one adsorbed Ir atom at a B-type step (triangular microfacet) of Ir(111) with an alternating Ir–Ru step edge
functional: r²SCAN+rVV10
remark: the slab's magnetism may be an artefact; the added element's arrangement is assumed
energy at the lower step edge relative to the terrace: -1.124 eV

one adsorbed Rh atom at a B-type step (triangular microfacet) of Rh(111) with an alternating Rh–Mn step edge
functional: RPBE
remark: the adatom is metastable, as it's lower once it enters or rearranges the surface; the added element's arrangement is assumed
energy at the lower step edge relative to the terrace: -0.755 eV

single Cu adatom at a close-packed step on Cu(100) with 50% Ti in the edge row, at every other site
functional: r²SCAN+rVV10
remark: the added element's arrangement is assumed
energy at the lower step edge relative to the terrace: -0.571 eV

single Ru adatom at an A step (square microfacet) of Ru(0001) whose edge carries In in every third site
functional: r²SCAN+rVV10
remark: the adatom is metastable, as it's lower once it enters or rearranges the surface; the slab's magnetism may be an artefact; the added element's arrangement is assumed
energy at the lower step edge relative to the terrace: -1.179 eV